Compound	Symmetry	System	Functional	Remark	Result
hexagonal CN2VW2	P-6m2, hexagonal	-	optB88-vdW	-	density of states within about 0.4 eV of the Fermi level 0.368 states/eV per atom
L12 FePd3	-	Ag-for-Pd substitution (Ag_Pd), 1 out of 24	HSE12	-	density of states within about 0.4 eV of the Fermi level 0.307 states/eV per atom; spin polarisation near the Fermi level -17.63 %; net spin moment of the cell 36.22 μB; largest spin moment on one atom 3.914 μB
Co7Al12	P-1	-	HSE06 hybrid DFT	-	density of states within about 0.4 eV of the Fermi level 0.297 states/eV per atom
cubic CoPtSi	F-43m, cubic	neutral vacancy on the Co sublattice (V_Co), 24-atom host supercell	DFT-LDA	-	density of states within about 0.4 eV of the Fermi level 0.576 states/eV per atom
tetragonal ordered Sr0.5Ca1.5Zn	P4mm, tetragonal	-	r2SCAN+SOC	-	density of states within about 0.4 eV of the Fermi level 0.778 states/eV per atom
cubic GeW3	Pm-3n, cubic	neutral interstitial C (C_i), 32-atom host supercell	r2SCAN meta-GGA	-	density of states within about 0.4 eV of the Fermi level 0.454 states/eV per atom
beta-AuTi3	-	Pd-for-Au substitution (Pd_Au), 1 out of 16	HSE06 hybrid DFT	-	density of states within about 0.4 eV of the Fermi level 0.654 states/eV per atom
monoclinic Al4NiPt4Ru3	Cm, monoclinic	Cu-for-Pt substitution (Cu_Pt) (next to 3 Al and 5 Ru), 1 out of 12	r2SCAN meta-GGA	-	density of states within about 0.4 eV of the Fermi level 0.664 states/eV per atom
tetragonal AlCuPdZn	P4mm, tetragonal	neutral vacancy on the Zn sublattice (V_Zn), 32-atom host supercell	HSE06 hybrid DFT	-	density of states within about 0.4 eV of the Fermi level 0.236 states/eV per atom
orthorhombic CuO2Sr	-	Sc-for-Sr substitution (Sc_Sr), 1 out of 8	HSE06 hybrid DFT	doubtful: it relaxed to a cell whose proportions differ from the given one's by over 8%	density of states within about 0.4 eV of the Fermi level 0.103 states/eV per atom
tetragonal Mg2Sr3	P4/mmm, tetragonal	neutral vacancy on the Sr sublattice (V_Sr) (site 1 of 4), 40-atom host supercell	r2SCAN meta-GGA	-	density of states within about 0.4 eV of the Fermi level 0.981 states/eV per atom
Co3Cu5	Fmmm	-	r2SCAN meta-GGA	-	density of states within about 0.4 eV of the Fermi level 0.616 states/eV per atom; spin polarisation near the Fermi level -55.67 %; largest spin moment on one atom 1.904 μB
trigonal LaMgZn	P31m, trigonal	Ni-for-Zn substitution (Ni_Zn) (next to 6 La and 3 Mg), 1 out of 9	DFT (PBEsol)	-	density of states within about 0.4 eV of the Fermi level 0.842 states/eV per atom
Ba3Sr3Mg3Zn2HgN3	Pmmm	-	DFT-LDA	-	density of states within about 0.4 eV of the Fermi level 0.634 states/eV per atom
triclinic Ni4P4Ti5	P-1, triclinic	neutral vacancy on the Ti sublattice (V_Ti) (4-fold site), 26-atom host supercell	DFT (PBEsol)	doubtful: it relaxed to a cell whose proportions differ from the given one's by over 8%	density of states within about 0.4 eV of the Fermi level 0.738 states/eV per atom
cubic Co2SiZn	Fm-3m, cubic	-	TASK	-	density of states within about 0.4 eV of the Fermi level 0.544 states/eV per atom
orthorhombic Ge4Rh5Sr2	Fmmm, orthorhombic	-	vdW-DF3-opt1	-	density of states within about 0.4 eV of the Fermi level 0.400 states/eV per atom
hexagonal AlB2	P6/mmm, hexagonal	Mn-for-Al substitution (Mn_Al), 1 out of 24	WC	-	density of states within about 0.4 eV of the Fermi level 0.140 states/eV per atom; spin polarisation near the Fermi level 4.81 %; net spin moment of the cell 2.091 μB; largest spin moment on one atom 1.945 μB
tetragonal C4OZr8	P-4m2, tetragonal	neutral vacancy on the C sublattice (V_C) (site 1 of 3), 26-atom host supercell	r2SCAN meta-GGA	-	density of states within about 0.4 eV of the Fermi level 0.524 states/eV per atom
ScTiSi	P4/nmm	-	SCAN	-	density of states within about 0.4 eV of the Fermi level 0.822 states/eV per atom
orthorhombic Sn3Sr2Zn5	Cmm2, orthorhombic	Ba-for-Sr substitution (Ba_Sr) (next to 4 Sn and 12 Zn), 1 out of 6	HISS	-	density of states within about 0.4 eV of the Fermi level 0.221 states/eV per atom
hexagonal HfP4V6	P-6m2, hexagonal	neutral vacancy on the vanadium sublattice (v_V) (11-fold site), 33-atom host supercell	r2SCAN+SOC	doubtful: the average over energy may be far from the value at the Fermi level itself, and can even change the other way	density of states within about 0.4 eV of the Fermi level 0.801 states/eV per atom
SrRh2B2	Fddd	-	DFT (PBEsol)	-	density of states within about 0.4 eV of the Fermi level 0.238 states/eV per atom
trigonal AgBa2	P31m, trigonal	neutral vacancy on the Ba sublattice (V_Ba) (11-fold site), 27-atom host supercell	HSE06 hybrid DFT	-	density of states within about 0.4 eV of the Fermi level 0.889 states/eV per atom